DFT results

At the HSE06+D3 level, triclinic SiAsS (P-1) (uniaxially strained by +2.4% along [100]) (remark: without LO-TO splitting) shows a highest-frequency Γ mode without LO–TO splitting of 556 cm-1. At the r2SCAN level, rhombohedral ordered Mg0.4Cd0.6S (R3m) (+0.75% equibiaxial strain in (0001)) (remark: without LO-TO splitting) shows a highest-frequency Γ mode without LO–TO splitting of 389 cm-1. At the GAM level, trigonal In3Ga3P4Sb2 (P3m1) (shear strain of +4.5% between the [11-20] and [1-100] directions) (remark: without LO-TO splitting) shows a highest-frequency Γ mode without LO–TO splitting of 343 cm-1. According to PBEsol, tetragonal ordered K0.5Na0.5MgAs (P4mm) (remark: without LO-TO splitting) has a highest-frequency Γ mode without LO–TO splitting of 301 cm-1. At the MACE-MPA-0 (machine-learned potential) level, cubic Au3Zn (Pm-3m) (remark: without LO-TO splitting) shows a highest-frequency Γ mode without LO–TO splitting of 133 cm-1. At the PET-OMat-S (machine-learned potential) level, rhombohedral In4NAs3 (R3m) ((0001)-plane biaxial strain: -2.4%, cell clamped out of plane) (remark: without LO-TO splitting) shows a highest-frequency Γ mode without LO–TO splitting of 477 cm-1. At the rVV10 level, TeAsBr (P63mc) (on the lattice of TeAsCl) (remark: without LO-TO splitting) shows a highest-frequency Γ mode without LO–TO splitting of 234 cm-1. According to PBEsol, monoclinic ordered Cs1.5Rb0.5PdTe2 (C2) (2 GPa) (remark: without LO-TO splitting) has a highest-frequency Γ mode without LO–TO splitting of 213 cm-1. According to PBEsol, orthorhombic ordered BaCdZn0.5Hg0.5Au2 (C222) (remark: without LO-TO splitting) has a highest-frequency Γ mode without LO–TO splitting of 147 cm-1. According to PET-MAD-S 1.6 (machine-learned potential), NbW2RuN4 (P3m1) (remark: without LO-TO splitting) has a highest-frequency Γ mode without LO–TO splitting of 624 cm-1. According to PET-OMat-S (machine-learned potential), orthorhombic Sc2Se3 (Immm) (uniaxially strained by -0.5% along [010]) (remark: without LO-TO splitting) has a highest-frequency Γ mode without LO–TO splitting of 266 cm-1. At the PET-OMat-S (machine-learned potential) level, MgYScPt2 (I-4m2) (+0.5% biaxial strain in the (001) plane) (remark: without LO-TO splitting) shows a highest-frequency Γ mode without LO–TO splitting of 330 cm-1. According to r2SCAN, hexagonal SrLiBi (P-6m2) (remark: without LO-TO splitting) has a highest-frequency Γ mode without LO–TO splitting of 362 cm-1. At the PBEsol level, Cd3Mg2SeTe4 (I-4m2) (remark: without LO-TO splitting) shows a highest-frequency Γ mode without LO–TO splitting of 268 cm-1. According to PBEsol, BaSrCaB2O6 (Cm) (remark: without LO-TO splitting) has a highest-frequency Γ mode without LO–TO splitting of 1240 cm-1. At the HSE06 level, trigonal BaIrAsO6 (P312) (remark: without LO-TO splitting) shows a highest-frequency Γ mode without LO–TO splitting of 746 cm-1. According to HSE06, tetragonal Sr2CuO4 (I4/mmm) (remark: without LO-TO splitting) has a highest-frequency Γ mode without LO–TO splitting of 533 cm-1. At the PBEsol level, tetragonal HfPtPd2 (I4/mmm) (remark: without LO-TO splitting) shows a highest-frequency Γ mode without LO–TO splitting of 189 cm-1. At the PBEsol level, tetragonal AgCuCdSnTe4 (I-4) (lattice fixed to that of AgCuZnSnTe4) (remark: without LO-TO splitting) shows a highest-frequency Γ mode without LO–TO splitting of 197 cm-1. At the r2SCAN level, monoclinic Cd6Te5Se (Cm) (remark: without LO-TO splitting) shows a highest-frequency Γ mode without LO–TO splitting of 173 cm-1. At the PBEsol level, CsTlIn2Br4 (P2/m) (remark: without LO-TO splitting) shows a highest-frequency Γ mode without LO–TO splitting of 100 cm-1. At the r2SCAN level, tetragonal MgAu2GeO4 (I-4) (lattice fixed to that of MgAg2GeO4) (remark: without LO-TO splitting) shows a highest-frequency Γ mode without LO–TO splitting of 777 cm-1. According to r2SCAN, rhombohedral ordered In0.6Ga0.4N (R3m) (remark: without LO-TO splitting) has a highest-frequency Γ mode without LO–TO splitting of 694 cm-1. At the LDA level, hexagonal HgO (uniaxially strained by +0.8% along [0001]) (remark: without LO-TO splitting) shows a highest-frequency Γ mode without LO–TO splitting of 566 cm-1.